Simulation summary

* Si2H6(ads) → 2 SiH3(ads) on Mo(321) with 5.4 preadsorbed Si atoms per nm², 1.11 nm² cell: r2SCAN+rVV10//rev-vdW-DF2 (remark: the same calculation in rev-vdW-DF2 missed its lab check on clean surfaces' barriers; the barrier may be far too high, as the top wasn't joined to the reactant; no saddle, as the path falls straight to the products; further bonds break past the saddle) energy of the proposed path's top relative to the gas-phase reactant -2.38 eV
* the reaction I2* → 2 I* on Ru/Si-terminated CsCl-type RuSi(110): r2SCAN+rVV10//rev-vdW-DF2 (remark: the same calculation in rev-vdW-DF2 missed its lab check; no saddle, as the path falls straight to the products; a reactant or product has no intact minimum) energy of the proposed path's top relative to the gas-phase reactant -1.26 eV
* scission of surface-bound Al(CH3)3 into surface-bound Al(CH3)2 and CH3 on Ru(0001) predosed with O to 9.8 atoms/nm², 1.02 nm² cell: r2SCAN+rVV10//rev-vdW-DF2 (remark: the same calculation in rev-vdW-DF2 missed its lab check on clean surfaces' barriers; any barrier to entering the layer is left out; no saddle, as the path falls straight to the products) energy of the proposed path's top relative to the gas-phase reactant -1.83 eV
* the reaction SiH2Cl2* → SiH2Cl* + Cl* on Rh(100): RPBE//rev-vdW-DF2 (remark: it probably has a faster way to split; no saddle was found on the path; a reactant or product has no intact minimum; further bonds break past the saddle) energy of the proposed path's top relative to the gas-phase reactant 0.39 eV